First-principles data

compound	space group	case	method	remark	theoretical bandgap energy [eV]	experiment
tetragonal intermetallic Ti3Pt4Bi4	I-42m	-	mTASK	-	0.8	-
HfZrSeTe3	Cm	-	r2SCAN+D3(BJ)	-	0.0	-
monoclinic Bi2Au2AgK2Fr	C2/m	-	DFT-HSE06	-	1.3	-
monoclinic thallium zirconium selenide (Tl2ZrSe3)	P2_1/m	(010) surface, 6.0 Å film	DFT-HSE06	-	2.1	-
orthorhombic ordered Ba0.5Ca0.5O	Pnma	(010) surface, 5.5 Å film	DFT-r2SCAN	-	1.8	-
cubic intermetallic TiW2Mn	F-43m	-	DFT-HSE06	-	0.0	-
monoclinic SbSeCl	C2/m	nanosheet, 2 layers	PBEsol+D3(BJ)	-	1.1	-
delta-tungsten mononitride	-	-	DFT-HSE06	-	0.0	-
orthorhombic CaCs2ICl3	Immm	-	DFT-HSE06	-	5.5	-
hexagonal intermetallic Ba2Pt3Zn6	P-62m	(10-10) surface, 13.5 Å film	DFT-HSE06	-	0.0	-
IrNi4Zn5	P4/mmm	(110) surface, 4.1 Å film	DFT-r2SCAN	-	0.0	-
U2OsAl3	P63/mmc	-	rVV10	-	0.0	-
intermetallic Pt3Ag7	-	slab cut parallel to the (110) plane, about 9 Å thick ({111} on the underlying cubic axes), with Cu for the outermost Ag	BEEF-vdW	-	0.0	-
TaRhCuGa	F-43m	-	PBEsol+DMFT	-	0.0	-
tetragonal CuAsO4	I4_1md	(110) surface, 4.5 Å film	DFT-HSE06	-	2.3	-
Mg5In6Ga	Immm	(001) surface, 13.5 Å film	DFT-HSE06	-	0.0	-
cubic polonium (Po)	Pm-3m	(311) surface, 6.0 Å film	DFT-HSE06	doubtful	0.2	bulk Po (Pm-3m): band gap = 0 eV (metallic, no gap)
monoclinic BiSbOS2	Cm	-	DD-r2SCANH	-	2.1	-
orthorhombic ordered Cd0.4Hg0.6Te	Imm2	(100) surface, 6.9 Å film	DFT-HSE06	-	1.7	-
tetragonal intermetallic Hf3Pd5	P4/mmm	(110) surface, 7.2 Å film	DFT-HSE06	-	0.0	-
intermetallic CaNi2Ga2	-	slab cut parallel to the (100) plane, about 8 Å thick	DFT-HSE06	-	0.0	-
trigonal manganese zinc oxide (Mn2ZnO6)	P-31m	(11-20) surface, 9.6 Å film	PBEsol+DMFT	-	0.0	-
orthorhombic potassium cadmium fluoride (KCd2F5)	Immm	-	DFT-HSE06	-	5.4	-
monoclinic In3SbTe6	Pm	-	r2SCAN+D3(BJ)	-	0.0	-
tetragonal intermetallic MoPd5Ag2	I4/mmm	-	DFT-HSE06	-	0.0	-
Cu4Ge2SeSTe4	Cm	-	DFT-HSE06	-	0.0	-
ordered Hf0.8Ti0.2C	-	slab cut parallel to the (100) plane, about 7 Å thick ({310} on the underlying cubic axes), with Si for the outermost C	DFT-r2SCAN	-	0.0	-
CuIrS2	R-3m	-	DFT-PBEsol	-	0.9	-
rhombohedral intermetallic Sc4PdCu2Ga	R-3m	(10-10) surface, 4.0 Å film	HISS	-	0.0	-
orthorhombic Ag2SiSeTe2	Cmc2_1	(010) surface, 3.7 Å film	DFT-HSE06	-	2.3	-
lanthanum tribromide (LaBr3)	-	slab cut parallel to the (0001) plane, about 11 Å thick	DFT (LDA)	-	3.0	-
intermetallic MnCoPtGa	-	slab cut parallel to the (110) plane, about 8 Å thick, with Ni for the outermost Co	SOGGA	-	0.0	-